formula & case & method & remark & E$_{onset}$ (O K-edge, σ = 0.25 Mb) [eV] & centre of gravity of the oxygen K-edge X-ray absorption spectrum over 528–548 eV [eV] & oxygen K-edge absorption peak energy (1st of 4 peaks) [eV] & O K-edge absorption peak energy (2nd of 4 peaks) [eV] & E$_{peak}$ (O K-edge absorption, peak 3 of 4) [eV] & location of the 4th of 4 maxima in the O K-edge absorption cross-section [eV] \\
\hline
amorphous InGaZnO4 (cooled at 3 K/ps) & O atom (neighbours In at 2.09 Å (which has 4 O), In at 2.16 Å (6 O), In at 2.17 Å (6 O), In at 2.39 Å (6 O)), defect-free, quenched sample 3, 1 eV broadening, energy scale calibrated to ZnO's measured peak & r2SCAN with a full core hole & such values missed their lab check; a learned potential made the glass & 531.61 & 538.33 & 533.3 & 537.7 & 539.0 & 544.9 \\